When a slab model of the orthorhombic Pca21 Hf0.5Zr0.5O2 (100) surface (free-standing, 6 cation layers) (polar axis c, Hf and Zr in alternate planes, with 2 × (O replaced by NH) on each face per 26 Å² cell) is calculated with HSE06 on r²SCAN+rVV10 geometries (remark: not checked against measurements; sensitive to the arrangement of H; the k-mesh can miss a band edge), the electron affinity (from the bulk band edge, polarization's positive face) is 0.84 eV and the electron affinity (from the bulk band edge, polarization's negative face) is 1.02 eV.

When the aqueous conversion of [Mn(OH)2(H2O)4]⁺ (octahedral, quintet) to [Mn(OH)2(H2O)3]⁺ (square pyramidal, quintet) (balanced by liquid water) is calculated with ωB97M-V/SMD//B3LYP-D4 with no outer waters (remark: not checked against measurements), the standard Gibbs energy change at 25 °C is 8.3 kJ/mol.

When NHNH(ads) on Ru(0001) is calculated with detailed balance with unit sticking on RPBE//rev-vdW-DF2 (remark: the same calculation in rev-vdW-DF2 missed its lab check on binding energies), the log10 of the desorption rate constant in s⁻¹ (200 °C) is 0.7, the log10 of the desorption rate constant in s⁻¹ (300 °C) is 3.6 and the log10 of the desorption rate constant in s⁻¹ (400 °C) is 5.6.

We ran r²SCAN+rVV10//rev-vdW-DF2 on Mo(CH3C(CH2)(CH3)N) adsorbed at the (110) face of Mo3Si with Si termination (remark: the same calculation in rev-vdW-DF2 missed its lab check) and found that its formation energy (against Mo(s), CH4(g), NH3(g) and H2(g)) is 3.59 eV.

We ran optB88-vdW//r²SCAN+rVV10 on the reaction BuSH → SBu* + H* (by S-H scission, opening one of the surface's Si-O bonds; BuSH = butanethiol) on OH-terminated amorphous SiO2 (4.1 OH nm⁻²) (1.45 nm² cell) (remark: not checked against measurements; one patch of a glass that a learned potential made; the slab has a lower form) and found that its reaction energy (from the separated reactants to the adsorbed products) is -0.44 eV.

We ran r²SCAN on (O2)_i in low-density a-InGaZnO4 (ρ = 5.53 g cm⁻³) (at a site beside a void where it rests at charge 0 as a triplet O2 molecule, with O bonded to no metal, and O bonded to no metal, Fermi level at the conduction band minimum, against O2 gas) (remark: a learned potential made the glass; not checked against measurements, and a related check on crystals missed; without dispersion; one site in one model; includes a lasting rearrangement of the glass) and found that its formation energy (charge -2) is -0.43 eV.

When a neutral Li atom interacting with a neutral Y atom in vacuum (lowest electronic state found, positive if the Y end is positive) is calculated with scalar-relativistic r²SCAN, the dipole moment (0.1 Å apart) is 0.31 D, the dipole moment (0.125 Å apart) is 0.23 D, the dipole moment (0.15 Å apart) is 0.21 D, the dipole moment (0.2 Å apart) is 0.29 D, the dipole moment (0.25 Å apart) is 0.41 D and the dipole moment (0.3 Å apart) is 0.41 D.

When the dissociation of adsorbed CH3F into adsorbed CH3 and F on the Ni/Si-terminated NiSi(111) surface is calculated with optB88-vdW//rev-vdW-DF2 (remark: not checked against measurements), the reaction energy (each species adsorbed separately) is -3.11 eV.